Calculated properties

When BeZnSi<sub>2</sub>P<sub>4</sub> (No. 82) is calculated with PBEsol+D3(BJ), the calculated direct gap E<sub>g</sub>,dir is 1.254 eV.
When SnSi<sub>2</sub> (No. 119) (biaxial ε<sub>∥</sub> = -2%, (001) plane) is calculated with GW (G0W0@r²SCAN), the calculated direct gap E<sub>g</sub>,dir is 0.845 eV.
We ran RS-DDH+SOC on Rb<sub>2</sub>BiSbO<sub>4</sub> (No. 5) and found that its calculated direct gap E<sub>g</sub>,dir is 3.812 eV.
We ran DD-RSH-CAM on MoN<sub>2</sub> (molybdenum dinitride) (No. 187) and found that its calculated direct gap E<sub>g</sub>,dir is 1.590 eV.
When Ag<sub>2</sub>CuAsSe<sub>4</sub> (No. 82) is calculated with HSE06, the calculated direct gap E<sub>g</sub>,dir is 0.672 eV and the hole conductivity effective mass (directional harmonic mean) is 0.221 m0.
When Al<sub>3</sub>InAs<sub>4</sub> (No. 215) (external pressure of 6 GPa) is calculated with mTASK, the calculated direct gap E<sub>g</sub>,dir is 2.539 eV.
We ran M06 on LaInO<sub>3</sub> (lanthanum indate) (No. 194) (biaxial ε<sub>∥</sub> = +1.2%, (0001) plane) and found that its calculated direct gap E<sub>g</sub>,dir is 4.251 eV.
We ran rev-vdW-DF2 on Sr<sub>2</sub>NI (strontium nitride iodide) (No. 194) (external pressure of 0.5 GPa) and found that its calculated direct gap E<sub>g</sub>,dir is 2.106 eV.